B₂NP in R3m, -1.5% biaxial strain in the (0001) plane | GFN1-xTB (tight binding) | calculated band gap E_g: 1.57 eV
2H delafossite silver aluminium oxide, +4.5% biaxial strain in the (0001) plane, other dimensions held | PBE0@PBE | calculated band gap E_g: 3.47 eV [experimental value: unstrained AgAlO2 (orthorhombic β, Pna21): band gap = 2.95 eV]
AlB2-type yttrium diboride | PW91 | calculated band gap E_g: 0.00 eV [experimental value: band gap = 0 eV (metallic, no gap)]
HfSiC₂ in P3m1, P3m1 order with 38% unlike pairs | optB88-vdW | calculated band gap E_g: 0.82 eV
Al₄TaTi in Amm2, +2% biaxial strain in the (010) plane, other dimensions held | DFT-PBE | calculated band gap E_g: 0.00 eV
AgPt in P6̄m2, +0.75% uniaxial strain along [0001] | AM05 | calculated band gap E_g: 0.00 eV
ordered SnSe₀.₅S₁.₅, free-standing 2D crystal, +0.75% biaxial strain in its plane | HSE06@PBE | calculated band gap E_g: 1.97 eV
InLaSr₂ in Fm3̄m | revPBE | calculated band gap E_g: 0.00 eV